First-principles data

Within DFT-PBEsol, γ-TiAl (superlattice with 1/1 periodicity) is found to have a bulk resistivity × MFP, c direction of 10.15 10⁻¹⁶ Ω m². Within DFT-PBEsol, α-Ti [P63/mmc] is found to have a bulk resistivity × MFP, c direction of 9.619 10⁻¹⁶ Ω m². Within DFT-PBEsol, VCr [P4/mmm] (superlattice with 3/3 periodicity) is found to have a bulk resistivity × MFP, c direction of 8.330 10⁻¹⁶ Ω m². CaLa [P4/mmm] (1 + 1 superlattice) was studied in DFT-PBEsol, where its bulk resistivity × MFP, c direction equals 16.45 10⁻¹⁶ Ω m². Within DFT-PBEsol, AgAu [P4/mmm] (1 + 1 superlattice) is found to have a bulk resistivity × MFP, c direction of 9.900 10⁻¹⁶ Ω m². Within DFT-PBEsol, PdRh [R-3m] (superlattice with 2/2 periodicity) is found to have a bulk resistivity × MFP, c direction of 5.167 10⁻¹⁶ Ω m². Within DFT-PBEsol, CuRh [R-3m] (superlattice with 2/2 periodicity) is found to have a bulk resistivity × MFP, c direction of 7.744 10⁻¹⁶ Ω m². AgPb [P4/mmm] (superlattice with 1/1 periodicity) was studied in DFT-PBE, where its bulk resistivity × MFP, c direction equals 10.57 10⁻¹⁶ Ω m². TcNi [P4/mmm] (superlattice with 1/1 periodicity) was studied in WC, where its bulk resistivity × MFP, c direction equals 4.958 10⁻¹⁶ Ω m². ordered Hf0.5Ti0.5 [P-6m2] (superlattice with 3/3 periodicity) was studied in DFT-PBEsol, where its bulk resistivity × MFP, c direction equals 20.52 10⁻¹⁶ Ω m². PtAu [P4/mmm] (superlattice with 3/3 periodicity) was studied in DFT-PBE, where its bulk resistivity × MFP, c direction equals 12.04 10⁻¹⁶ Ω m². Within DFT-r2SCAN, IrPd [P4/mmm] (superlattice with 1/1 periodicity) is found to have a bulk resistivity × MFP, c direction of 4.710 10⁻¹⁶ Ω m². Within RPBE, NiIr [P4/mmm] (superlattice with 1/1 periodicity) is found to have a bulk resistivity × MFP, c direction of 5.342 10⁻¹⁶ Ω m².